At the r²SCAN level, LiHoSe2 (R-3m) shows a mn* parallel to the (001) plane of 0.40 m₀ and an electron m* (∥ c) of 0.54 m₀.

At the r2SCAN+U+rVV10 level, CrI2 (chromium iodide) (C2/m, no. 12) shows an electron effective mass along b of 0.63 m₀, a me* (⊥ ab) of 10 m₀ and an effective electron mass in the a direction of 27 m₀.

According to r2SCAN+rVV10, C22H18O8 (P-1) has an electron effective mass along a direction 4° from [100] of 2.0 m₀, an effective mass of electrons at an angle of 8° to [111] of 6.6 m₀ and an effective mass of electrons at an angle of 12° to [01−1] of 31 m₀.

At the r2SCAN+rVV10 level, Pd2Se3 (palladium selenide) (Cmcm, no. 63) shows an electron m* (∥ c) of 0.38 m₀, an effective electron mass in the a direction of 0.54 m₀ and an electron effective mass along b of 1.1 m₀.

According to r2SCAN+rVV10, K2Cu2PaSe4 (C2/m) has an effective mass mn* for electrons 4° away from the c axis of 0.82 m₀, an electron effective mass along b of 3.6 m₀ and a me* at 4° from the (100) plane normal of 9.4 m₀.

At the r²SCAN level, Y5Os2O12 (yttrium osmium oxide) (C2/m, no. 12) shows an electron effective mass along a direction 2° from [100] of 4.3 m₀, an electron effective mass along b of 16 m₀ and an electron mass 2° off the ab-plane normal of 22 m₀.

At the r2SCAN+rVV10 level, KTlPb2Br6 (potassium thallium lead bromide) (R3, no. 146) shows a mn* parallel to the (001) plane of 0.84 m₀ and an electron m* (∥ c) of 1.1 m₀.

According to r2SCAN+rVV10, C40H24S2 (P-1, no. 2) has an effective electron mass along a direction 8° from [010] of 0.46 m₀, a me* at 24° from the (100) plane normal of 4.1 m₀ and an electron mass 13° off the ab-plane normal of 20 m₀.

At the r2SCAN+U level, UGeO4 (I41/amd, no. 141) shows a mn* parallel to the (001) plane of 5.5 m₀ and an electron m* (∥ c) of 18 m₀.

According to r²SCAN, orthorhombic K2Cd2S3O12 has an electron m* (∥ c) of 0.54 m₀, an electron effective mass along b of 0.56 m₀ and an effective electron mass in the a direction of 0.61 m₀.

At the r²SCAN level, Hf2ON2 (P1, no. 1) shows a me* at 6° from the (100) plane normal of 0.62 m₀, an effective mass of electrons at an angle of 16° to [01−1] of 0.64 m₀ and an effective mass of electrons at an angle of 14° to [011] of 0.78 m₀.

According to r2SCAN+rVV10, TlPuS2 (thallium plutonium sulfide) (R-3m, no. 166) has a mn* parallel to the (001) plane of 7.4 m₀.

At the r2SCAN+U level, Ti4O7 (titanium oxide) (C2/m, no. 12) shows a me* at 3° from the (100) plane normal of 1.9 m₀, an effective mass mn* for electrons 3° away from the c axis of 4.0 m₀ and an electron effective mass along b of 7.4 m₀.

According to r2SCAN+U, UV3O10 (uranium vanadium oxide) (P-1, no. 2) has an effective mass of electrons at an angle of 8° to [101] of 2.7 m₀, an effective mass of electrons at an angle of 25° to [10−1] of 8.6 m₀ and an effective mass of electrons (23° from the normal to the a–c plane) of 12 m₀.

At the r2SCAN+rVV10 level, C3H16N2O8P2 (C2/c, no. 15) shows an electron effective mass along b of 0.66 m₀, an effective mass mn* for electrons 15° away from the c axis of 0.78 m₀ and a me* at 15° from the (100) plane normal of 1.0 m₀.

At the r2SCAN+rVV10 level, Cs2PbHg2Te4 (cesium lead mercury telluride) (C2/m, no. 12) shows an electron effective mass along b of 0.21 m₀, an electron effective mass along a direction 2° from [100] of 0.34 m₀ and an electron mass 2° off the ab-plane normal of 5.9 m₀.

At the r2SCAN+rVV10 level, C14H14Cl2CoN4 (P21) shows an effective electron mass in the a direction of 8.8 m₀.

According to r²SCAN, AlAgSiO4 (R3c, no. 161) has a mn* parallel to the (001) plane of 0.68 m₀ and an electron m* (∥ c) of 0.56 m₀.

According to r2SCAN+rVV10, NaCuZrTe3 (sodium copper zirconium telluride) (Pnma, no. 62) has an electron effective mass along b of 0.28 m₀, an effective electron mass in the a direction of 1.9 m₀ and an electron m* (∥ c) of 6.2 m₀.

At the r²SCAN level, Ba2CuF6 (Cmce) shows an electron m* (∥ c) of 8.1 m₀ and an electron effective mass along b of 9.3 m₀.

According to r²SCAN, GaLiAs2O7 (C2, no. 5) has an effective mass mn* for electrons 21° away from the c axis of 0.36 m₀, a me* at 21° from the (100) plane normal of 0.41 m₀ and an electron effective mass along b of 0.42 m₀.

At the r²SCAN level, ordered Na0.5Li0.5PdF3 (R3, no. 146) shows a mn* parallel to the (001) plane of 6.5 m₀ and an electron m* (∥ c) of 3.2 m₀.

According to r2SCAN+rVV10, tetragonal PbTl3Br5 has a mn* parallel to the (001) plane of 1.6 m₀ and an electron m* (∥ c) of 0.48 m₀.

At the r2SCAN+rVV10 level, Rb2AsBr5 (I4mm, no. 107) shows a mn* parallel to the (001) plane of 0.58 m₀ and an electron m* (∥ c) of 0.91 m₀.

At the r²SCAN level, Ga2SrSiO6 (C2/c, no. 15) shows an effective mass mn* for electrons 3° away from the c axis of 0.38 m₀ and an effective electron mass m*e (⊥ to that direction) of 0.48 m₀.

At the r2SCAN+U level, Bi11Co2O20 (P1) shows an effective electron mass along a direction 16° from [010] of 5.3 m₀, a me* at 18° from the (100) plane normal of 8.0 m₀ and an effective mass of electrons at an angle of 18° to [10−1] of 12 m₀.

At the r²SCAN level, Li3Ge2Cl7 (Cmc21, no. 36) shows an electron m* (∥ c) of 1.4 m₀, an effective electron mass in the a direction of 1.4 m₀ and an electron effective mass along b of 1.9 m₀.

At the r2SCAN+U level, MgMnF5 (magnesium manganese fluoride) (P21/c, no. 14) shows an effective electron mass in the a direction of 5.4 m₀.

At the r2SCAN+U level, RaVF6 (C2/m) shows an electron effective mass along b of 10 m₀, a me* at 14° from the (100) plane normal of 11 m₀ and an effective mass mn* for electrons 14° away from the c axis of 24 m₀.

According to r²SCAN, Bi2LaO4At (P4/mmm, no. 123) has a mn* parallel to the (001) plane of 0.14 m₀ and an electron m* (∥ c) of 0.62 m₀.

According to r2SCAN+rVV10, ordered SnSe0.5S1.5 (Pm, no. 6) has an electron m* (∥ c) of 0.35 m₀, an electron effective mass along b of 0.53 m₀ and an effective electron mass in the a direction of 0.94 m₀.

According to r²SCAN, Mg2AlCr3S8 (magnesium aluminum chromium sulfide) (R-3m, no. 166) has a mn* parallel to the (001) plane of 0.93 m₀ and an electron m* (∥ c) of 13 m₀.